Computed values

DFT (r2SCAN) predicts that zinc-blende SiC (3C, F-43m) containing 7.6×10²⁰ S atoms/cm³ in place of 1.56% of the Si atoms (periodic array of neutral dopants, at the undoped r2SCAN lattice, a competing form, site symmetry 3m) (remark: not checked against measurements) has an E_rel vs. the preferred configuration of -43m site symmetry of 0.00 eV, an average S nearest-neighbor distance of 1.983 angstrom, a smallest interatomic separation between S and its nearest neighbors (NN) of 1.807 angstrom, a max. S NN distance of 2.511 angstrom and an off-centre displacement of sulfur of 0.52 angstrom.
ωB97M-V/SMD//B3LYP-D4 predicts that the first intermediate in the aqueous cleavage of the Si-O bond of Si(OSiH3)2(OH)-OSiH3 (a cluster model of SiO2) by HF with H3PO4 (3 further explicit waters, etchant at 1 mol/L, its parts already together, associative path; at this point: adduct) has a Wiberg bond index of the Si–O bond to the leaving group of 0.68.
PBEsol ΔSCF on r²SCAN+rVV10 geometries predicts that a C atom (in C4H10InO3; bonded to 2 H, O and C) of the adsorbed product of the step O-InEt2* + O3 → O-InEt(OOOEt)* (earlier: InEt3 binds at O-H and loses Et as C2H6) on α-cristobalite SiO2(101) with 4.9 single silanols per nm² (coverage 0.61 per nm²) (remark: not checked against measurements; the product may have lower forms) has a core-level C 1s binding-energy shift (relative to C bonded to 3 H and C in gaseous InEt3) of 1.54 eV.
DFT (r2SCAN) gives W on Al's site in PtAl2 in Fm-3m (remark: not checked against measurements) a dissolution energy of W with elemental bulk W and Al as reference states of 2.74 eV.
DFT (r2SCAN) gives Sn replacing Si at the (113) twin boundary in C54-phase TiSi2 (Γ = 1/0.72 atoms/nm², orthorhombic axes labelled so that a < b < c) (remark: not checked against measurements; the fracture surfaces are metastable) a change in ideal work of separation per segregant atom, Rice-Wang thermodynamic model, segregant at its most favourable site on either fracture surface (negative if embrittling) of -0.65 eV, an areal change in separation energy caused by the solute, for the most favorable site on either fracture surface of -0.15 J m-2 and a surface segregation energy from a substitutional site in bulk TiSi2, solute at its most stable site on either fracture surface (negative if bound) of -1.72 eV.
r²SCAN+rVV10 predicts that GaN in the flat-layer P6_3/mmc-type hexagonal structure (planarity imposed), with Li on 12.5% and Ta on 12.5% of cation sites (zero stress, one Ga36Li6Ta6N48 special quasirandom structure (SQS)) has an effective coordination of N atoms of 3.8 and a d_mean(N), bond length of 1.968 angstrom.
HSE06 on r²SCAN geometries gives an In atom (bonded to 6 O at 2.12 to 2.30 Å) (the lower in coupling of 2 such) in amorphous In-Ga-Zn oxide (In:Ga:Zn = 2:1:3) (defect-free, quenched sample 3) (remark: such values missed their lab check, which had only other elements; a learned potential made the glass) a C_Q(¹¹⁵In) of 177 MHz.
HSE06-D3(BJ)//r²SCAN+rVV10 gives the reaction Zr(CF3COO)2* + F* + CF3COOH(g) → Zr(CF3COO)3* + HF(g) at the added Zr atom (originally bonded to 6 F) on β-ZrF4(100) decorated with a single ZrF4 unit (1.54 nm² surface cell) (remark: not checked against measurements) an energy of reaction for ligand uptake of -0.09 eV.
RPBE ΔSCF on r²SCAN+rVV10 geometries gives an O atom (in C6MoO6; bonded to C, and to 3 Ta of the surface; one of 2 alike) of reacted Mo(CO)6 (split into C5MoO5 (on Ta) and CO (on Ta)) on bare θ-TaN(0001), ending in Ta (coverage 1.12 per nm²) (remark: not checked against measurements; the surface is metastable, as it has a lower form; other products may be lower) a core-level shift (CLS) of O 1s, after addition of the surface's pre-adsorption work function, with respect to O bound to C in the free hexacarbonylmolybdenum(0) molecule of -2.11 eV.
r²SCAN+rVV10//rev-vdW-DF2 gives CH2 on Si-terminated NbSi2(10-12) with 7.8 preadsorbed CH3 per nm² (surface cell area 1.53 nm²) (remark: the same calculation in rev-vdW-DF2 missed its lab check on clean surfaces; the surface itself rearranges; an adsorbed state may be short-lived; may include a further rebuilding of the surface) a ΔE_f [CH4(g)/H2(g) reference] of 1.23 eV and a ΔE_ads relative to the clean surface (positive = weaker adsorption) of 0.80 eV.
DFT (r2SCAN) gives niobium trialuminide (NbAl3) in I4/mmm (D0₂₂, isotropic in-plane tension of (100), free to relax along the normal) (remark: past the first instability in r2SCAN) an E_strain at 10% biaxial strain of 211.5 meV/atom, an E_strain at 11% biaxial strain of 247.1 meV/atom, an E_strain at 12% biaxial strain of 282.9 meV/atom and an E_strain at 14% biaxial strain of 329.6 meV/atom.
hybrid DFT (HSE06) predicts that iron in an interstitial position in alpha-aluminium oxide (minimum-energy configuration at every charge state) (remark: the spin is unsure; not checked against measurements) has an ε(3+/2+) − E_v of 1.93 eV, a pressure coefficient of the (+3/+2) charge transition level with respect to the valence band edge of -21 meV/GPa and a pressure coefficient of the (+3/+2) transition level relative to the conduction band, as depth below the CBM of 73 meV/GPa.